* second transition state in the aqueous oxidation of the Si-P bond of SiH2(OH)-PH2 (a cluster model of phosphorus-doped silicon) by H2O2, 3 further explicit waters, etchant at 1 mol/L, multistep oxidation; at this point: H transfer: ωB97M-V/SMD//B3LYP-D4 Wiberg bond order between the central Si and the leaving P 0.89, intrinsic atomic orbital (IAO) charge on the Si center 1.03 e, IAO charge on the leaving P -0.21 e